Computed values

Q: What does r²SCAN+rVV10 give for an unsupported 6-cation-layer slab model of the rutile (P42/mnm) TiO$_{2}$ (100) surface (2×2, N-substituted faces, 1 × (2 N in place of 3 O) on each side per 54 Å² cell) (remark: not checked against measurements; these methods wrongly put other TiO2 phases below rutile)?
A: The energy relative to the bulk rutile (P42/mnm) phase and free NH3 and H2O at 0 K is 745.0 meV per cation.